Simulation summary

Q: What does r2SCAN+rVV10 give for the reaction SiH3Cl → SiH3* + Cl* on amorphous HfO$_{2}$ with 6.7 OH/nm² (1.19 nm² cell) (remark: one patch of a glass that a learned potential made; other bonds change too)?
A: The r(Si–O) for the bond formed, product structure is 1.63 Å and the r(Cl–Hf) for the bond formed, product structure is 2.58 Å.

Task: estimate the transition-state theory on r2SCAN+rVV10 result for the reaction Ru(tmm)(CO)3 → Ru(tmm)(CO)2* + CO* (Ru(tmm)(CO)3 = tricarbonyl(trimethylenemethane)ruthenium) at a full inhibitor layer of butylsilane (bound by SiH3(nBu) → SiC4H11* + ½ H2; 5.6 per nm²), less one molecule per cell, on bare TiN(100) slab (1.78 nm² cell, gas at 10 Pa) (remark: not checked against measurements; a by-product's leaving isn't counted; an unconfirmed saddle; the product can fall back, so it assumes a further step that takes 1 s; with estimated vibrations).
Answer: lg(r$_{net}$ / s⁻¹) per site, competing pathways excluded, T = 150 °C -28.3, lg(r$_{net}$ / s⁻¹) per site, competing pathways excluded, T = 250 °C -25.5 and lg(r$_{net}$ / s⁻¹) per site, competing pathways excluded, T = 350 °C -23.5

Q: What does r2SCAN+rVV10 give for the reaction Si(OH)(OtBu)3 → Si(OH)(OtBu)2* + OtBu* (Si(OH)(OtBu)3 = tris(tert-butoxy)(hydroxy)silane) at a full inhibitor layer of (dimethylamino)trimethylsilane (bound by SiMe3(NMe2) → SiC5H14N* + ½ H2; 2.0 per nm²) on clean Mo(110) (1.54 nm² cell) (remark: not checked against measurements; a higher saddle may lie on the way; from a constrained structure, not a true saddle; the inhibitors move aside, over an unknown barrier)?
A: The saddle-point energy relative to the isolated reactants is 2.94 eV, the activation energy E$_{a}$ referenced to the adsorbed state is 3.70 eV and the transition-state destabilization by the inhibitor (positive if raised), inhibited minus uninhibited surface at their respective best sites is 4.62 eV.

Task: estimate the transition-state theory on rev-vdW-DF2//r2SCAN+rVV10 result for the reaction WOCl4 → WOCl3* + Cl* at a full inhibitor layer of aniline (bound by aniline → C6H6N* + ½ H2; 2.7 per nm²), less one molecule per cell, on clean W(110) (1.48 nm² cell, gas at 10 Pa) (remark: not checked against measurements; an unconfirmed saddle; with estimated vibrations).
Answer: lg(k/s⁻¹) for the reaction starting from the adsorbed state, 400 °C 12.6

Task: estimate the transition-state theory on r2SCAN+rVV10 result for tricarbonyl(trimethylenemethane)ruthenium adsorbed on a full inhibitor layer of (dimethylamino)trimethylsilane (bound by SiMe3(NMe2) → SiC3H9* + C2H6N*; 0.7 per nm²) on dried a-SiO$_{2}$ with strained, exposed Si sites and 1.4 free OH/nm² (1.45 nm² cell) (remark: not checked against measurements; one patch of a glass that a learned potential made; the slab has a lower form; with estimated vibrations).
Answer: Arrhenius activation energy of molecular desorption at 250 °C 0.64 eV, log10 of the frequency factor for molecular desorption in s⁻¹ at 250 °C 17.6, log10 k$_{des}$ (k$_{des}$ in s⁻¹) for desorption of the intact molecule at 150 °C 9.9, log10 k$_{des}$ (k$_{des}$ in s⁻¹) for desorption of the intact molecule at 250 °C 11.4 and log10 k$_{des}$ (k$_{des}$ in s⁻¹) for desorption of the intact molecule at 350 °C 12.4

Q: What does r2SCAN+rVV10 give for the reaction HfCp2Me2 → HfC11H13* + CH3* (HfCp2Me2 = bis(cyclopentadienyl)dimethylhafnium) at a full inhibitor layer of pyridine (bound by pyridine → C5H4N* + ½ H2; 4.7 per nm²), less one molecule per cell, on clean Cu(111) (1.48 nm² cell) (remark: not checked against measurements; a surface atom is drawn up, over an unknown barrier; from a constrained structure, not a true saddle)?
A: The saddle-point energy relative to the isolated reactants is 3.08 eV, the activation energy E$_{a}$ referenced to the adsorbed state is 3.80 eV and the transition-state destabilization by the inhibitor (positive if raised), inhibited minus uninhibited surface at their respective best sites is 3.41 eV.

Task: estimate the transition-state theory on optB88-vdW//r2SCAN+rVV10 result for (cyclopentadienyl)tris(dimethylamido)hafnium adsorbed on a full inhibitor layer of benzenethiol (bound by PhSH → C6H5S* + ½ H2; 1.9 per nm²), less one molecule per cell, on clean Ru(0001) (1.57 nm² cell) (remark: not checked against measurements; the inhibitors move aside, over an unknown barrier; with estimated vibrations).
Answer: Arrhenius activation energy of molecular desorption at 250 °C 1.64 eV, log10 k$_{des}$ (k$_{des}$ in s⁻¹) for desorption of the intact molecule at 150 °C 4.2, log10 k$_{des}$ (k$_{des}$ in s⁻¹) for desorption of the intact molecule at 250 °C 8.0 and log10 k$_{des}$ (k$_{des}$ in s⁻¹) for desorption of the intact molecule at 350 °C 10.5

Task: estimate the transition-state theory on r2SCAN+rVV10 result for the reaction Ru(acac)(CO)2* + H2 → RuH(CO)2* + Hacac on amorphous Al2O3 with 7.2 OH per nm², carrying the product of O-H* + Ru(acac)2(CO)2 → O-Ru(acac)(CO)2* + Hacac (2.22 nm² cell, gas at 10 Pa) (remark: not checked against measurements; one patch of a glass that a learned potential made; the slab has a lower form).
Answer: lg(r$_{net}$ / s⁻¹) per site, competing pathways excluded, T = 150 °C -0.5, lg(r$_{net}$ / s⁻¹) per site, competing pathways excluded, T = 250 °C 0.0, lg(r$_{net}$ / s⁻¹) per site, competing pathways excluded, T = 350 °C 0.4 and lg(r$_{net}$ / s⁻¹) per site, competing pathways excluded, T = 450 °C 0.7

Q: What does r2SCAN+rVV10 give for the reaction C2H3O2* + H2O → AcOH + OH* at a full inhibitor layer of acetic acid (bound by AcOH + OH* → C2H3O2* + H2O; 3.8 per nm²) on model Ru native oxide: disordered RuO$_{2}$ overlayer on Ru(0001), 3.8 OH per nm² (1.57 nm² cell) (remark: this method missed its lab check on layers' densities and losses; one patch of a glass that a learned potential made; other bonds change too)?
A: The ΔE$_{rxn}$ (separated reactants → separated products) is 0.96 eV.

Q: What does rev-vdW-DF2//r2SCAN+rVV10 give for the reaction [C6H5O]* + MoCl5 → Cl* + [C6H5O]MoCl4 at a full inhibitor layer of phenol (bound by phenol → C6H5O* + H*; 1.7 per nm²) on a-Si$_{3}$N$_{4}$ with 4.3 NH$_{2}$/nm² and 4.3 NH/nm² (1.16 nm² cell) (remark: not checked against measurements; from a constrained structure, not a true saddle; its edge-sharing tetrahedra may be unusually reactive; one patch of a glass that a learned potential made; the slab has a lower form)?
A: The saddle-point energy relative to the isolated reactants is 0.43 eV and the activation energy E$_{a}$ referenced to the adsorbed state is 1.83 eV.

Task: estimate the optB88-vdW//r2SCAN+rVV10 result for the reaction Si-H* + HfCl4 → Si-HfCl3* + HCl on H-terminated Si(110) (one H per top-layer Si atom) (1.25 nm² cell) (remark: r2SCAN+rVV10 missed its lab check on barriers).
Answer: activation energy E$_{a}$ referenced to the adsorbed state 2.13 eV and saddle-point energy relative to the isolated reactants 1.63 eV

Q: What does transition-state theory on rev-vdW-DF2//r2SCAN+rVV10 give for the reaction Ru(C6H6)(chd) → Ru(C6H6)* + chd (Ru(C6H6)(chd) = (benzene)(1,3-cyclohexadiene)ruthenium) on hydroxylated m-ZrO$_{2}$($\bar{1}$11) slab carrying 4.5 bridging OH per nm² (1.33 nm² cell, gas at 10 Pa) (remark: this method missed its lab check on sticking probabilities; a lower path may exist)?
A: The lg(r$_{net}$ / s⁻¹) per site, competing pathways excluded, T = 150 °C is -18.8, the lg(r$_{net}$ / s⁻¹) per site, competing pathways excluded, T = 250 °C is -15.5, the lg(r$_{net}$ / s⁻¹) per site, competing pathways excluded, T = 350 °C is -13.2 and the lg(r$_{net}$ / s⁻¹) per site, competing pathways excluded, T = 450 °C is -11.5.